Calculated properties

NaSc(CN2)2 (No. 60); HSE06 hybrid DFT; calculated band gap 4.4 eV
Ba3Tb2O5Cl2 (No. 139); HSE06 hybrid DFT (remark: 4f levels left out); calculated band gap 4.9 eV
niobium tetraiodide (No. 9); r²SCAN+rVV10; calculated band gap 0.4 eV
B2SeS2 (P21/m); r2SCAN meta-GGA; calculated band gap 2.1 eV
CaAu2O4 (No. 88); HSE06 hybrid DFT; calculated band gap 3.4 eV
Li2SnSe3 (No. 9); HSE06 hybrid DFT; calculated band gap 2.2 eV
dysprosium metaborate (No. 148); HSE06 hybrid DFT (remark: 4f levels left out); calculated band gap 6.9 eV
α-B2O3 (P3121), no spin; r2SCAN meta-GGA; calculated band gap 7.3 eV [experiment: B2O3 (α, hexagonal, P3121): band gap = 9.0 eV]